formula	space group	method	electron effective mass [m_e]
ordered AlP$_{0.25}$As$_{0.5}$Sb$_{0.25}$	R3m	GGA-PBEsol	0.33